{"compound": "gas-phase ion-pair formation e⁻ + AlCl2(OMe) → AlCl(OMe)⁺ + Cl⁻ + e⁻", "method": "CCSD(T)//ωB97X-D3(BJ)", "remark": "not checked against measurements", "thermodynamic threshold energy at 0 K [eV]": 8.82}
{"compound": "a-SiO₂ slab with 4.1 surface OH per nm²", "system": "reaction O-[C4H12NSi]* + Ru(acac)3 → O-Ru(acac)2* + [C4H12NSi]acac (Ru(acac)3 = tris(acetylacetonato)ruthenium) at a full inhibitor layer of bis(dimethylamino)dimethylsilane (bound by SiMe2(NMe2)2 + H* → SiC4H12N* + C2H7N; 2.1 per nm²), less one molecule per cell,, 1.45 nm² cell, gas at 10 Pa", "method": "transition-state theory on HSE06-D3(BJ)//r²SCAN+rVV10", "remark": "not checked against measurements; one patch of a glass that a learned potential made; the reference layer relaxed to a lower form; the slab has a lower form; with estimated vibrations", "base-10 logarithm of the per-site net rate in s⁻¹ at 150 °C, assuming no competing reactions": -34.4, "base-10 logarithm of the per-site net rate in s⁻¹ at 250 °C, assuming no competing reactions": -28.7, "base-10 logarithm of the per-site net rate in s⁻¹ at 350 °C, assuming no competing reactions": -24.8}